Calculated properties

ScInTe3 [Cmc21] / r2SCAN+rVV10 / rms displacement of Sc along the a axis at 298 K 0.114 Å / r.m.s. amplitude of vibration of scandium parallel to the b axis at 298 K 0.122 Å / Sc c-axis RMS displacement at 298 K 0.119 Å / rms displacement of In along the a axis at 298 K 0.124 Å / r.m.s. amplitude of vibration of indium parallel to the b axis at 298 K 0.160 Å / In c-axis RMS displacement at 298 K 0.119 Å
rhombohedral NiFeTi2Sb2 [R3m] / r2SCAN / Sb c-axis RMS displacement at 298 K 0.062 Å / u_rms of Sb perpendicular to c at 298 K 0.062 Å
ZnPt3O6 [Cmmm] / r2SCAN / rms displacement of O along the a axis at 298 K 0.066 Å / r.m.s. amplitude of vibration of oxygen parallel to the b axis at 298 K 0.067 Å / O c-axis RMS displacement at 298 K 0.070 Å
orthorhombic Mn2AcSr3O8 [Amm2] / r2SCAN+U / rms displacement of Ac along the a axis at 298 K 0.074 Å / r.m.s. amplitude of vibration of actinium parallel to the b axis at 298 K 0.072 Å / Ac c-axis RMS displacement at 298 K 0.057 Å / rms displacement of O along the a axis at 298 K 0.091 Å / r.m.s. amplitude of vibration of oxygen parallel to the b axis at 298 K 0.091 Å / O c-axis RMS displacement at 298 K 0.080 Å
STAS (TaAl3Sr3Si2O14) / r2SCAN / Sr c-axis RMS displacement at 298 K 0.081 Å / u_rms of Sr perpendicular to c at 298 K 0.083 Å / Al c-axis RMS displacement at 298 K 0.067 Å / u_rms of Al perpendicular to c at 298 K 0.072 Å / Ta c-axis RMS displacement at 298 K 0.059 Å / u_rms of Ta perpendicular to c at 298 K 0.067 Å
olivine-type Mg2GeS4 / r2SCAN / rms displacement of Mg along the a axis at 298 K 0.108 Å / r.m.s. amplitude of vibration of magnesium parallel to the b axis at 298 K 0.108 Å / Mg c-axis RMS displacement at 298 K 0.103 Å / rms displacement of Ge along the a axis at 298 K 0.089 Å / r.m.s. amplitude of vibration of germanium parallel to the b axis at 298 K 0.091 Å / Ge c-axis RMS displacement at 298 K 0.075 Å
orthorhombic Y2BaO4 [Pnma] / r2SCAN / rms displacement of Ba along the a axis at 298 K 0.077 Å / r.m.s. amplitude of vibration of barium parallel to the b axis at 298 K 0.077 Å / Ba c-axis RMS displacement at 298 K 0.084 Å / rms displacement of Y along the a axis at 298 K 0.068 Å / r.m.s. amplitude of vibration of yttrium parallel to the b axis at 298 K 0.063 Å / Y c-axis RMS displacement at 298 K 0.066 Å
monoclinic WCoSmNaO6 [P2_1] / r2SCAN+U / rms displacement of O along the a axis at 298 K 0.082 Å / r.m.s. amplitude of vibration of oxygen parallel to the b axis at 298 K 0.084 Å / O c-axis RMS displacement at 298 K 0.083 Å
double perovskite OsMgSr2O6 / r2SCAN / Sr c-axis RMS displacement at 298 K 0.088 Å / u_rms of Sr perpendicular to c at 298 K 0.088 Å / Mg c-axis RMS displacement at 298 K 0.066 Å / u_rms of Mg perpendicular to c at 298 K 0.066 Å / Os c-axis RMS displacement at 298 K 0.054 Å / u_rms of Os perpendicular to c at 298 K 0.054 Å
tetragonal CuK5PoO2 [P4/mmm] / r2SCAN+rVV10 / K c-axis RMS displacement at 298 K 0.157 Å / u_rms of K perpendicular to c at 298 K 0.150 Å / Cu c-axis RMS displacement at 298 K 0.112 Å / u_rms of Cu perpendicular to c at 298 K 0.118 Å / Po c-axis RMS displacement at 298 K 0.138 Å / u_rms of Po perpendicular to c at 298 K 0.132 Å
CaLa2HfO6 [P21/c] / r2SCAN / rms displacement of Ca along the a axis at 298 K 0.073 Å / r.m.s. amplitude of vibration of calcium parallel to the b axis at 298 K 0.070 Å / Ca c-axis RMS displacement at 298 K 0.070 Å / rms displacement of La along the a axis at 298 K 0.078 Å / r.m.s. amplitude of vibration of lanthanum parallel to the b axis at 298 K 0.073 Å / La c-axis RMS displacement at 298 K 0.083 Å
trigonal Ac2O3 [P-3m1] / r2SCAN / Ac c-axis RMS displacement at 298 K 0.076 Å / u_rms of Ac perpendicular to c at 298 K 0.077 Å / O c-axis RMS displacement at 298 K 0.106 Å / u_rms of O perpendicular to c at 298 K 0.101 Å
BaMnIrO6 [P312] / r2SCAN+U / O c-axis RMS displacement at 298 K 0.102 Å / u_rms of O perpendicular to c at 298 K 0.091 Å
orthorhombic V3O5F [Pmn2_1] / r2SCAN+U / rms displacement of V along the a axis at 298 K 0.057 Å / r.m.s. amplitude of vibration of vanadium parallel to the b axis at 298 K 0.066 Å / V c-axis RMS displacement at 298 K 0.066 Å / rms displacement of O along the a axis at 298 K 0.070 Å / r.m.s. amplitude of vibration of oxygen parallel to the b axis at 298 K 0.078 Å / O c-axis RMS displacement at 298 K 0.078 Å
orthorhombic Ru2CaO6 [Pnma] / r2SCAN / rms displacement of O along the a axis at 298 K 0.076 Å / r.m.s. amplitude of vibration of oxygen parallel to the b axis at 298 K 0.072 Å / O c-axis RMS displacement at 298 K 0.077 Å
LaZnAsSe [R-3m] / r2SCAN+rVV10 / La c-axis RMS displacement at 298 K 0.134 Å / u_rms of La perpendicular to c at 298 K 0.092 Å / Zn c-axis RMS displacement at 298 K 0.114 Å / u_rms of Zn perpendicular to c at 298 K 0.112 Å / As c-axis RMS displacement at 298 K 0.099 Å / u_rms of As perpendicular to c at 298 K 0.091 Å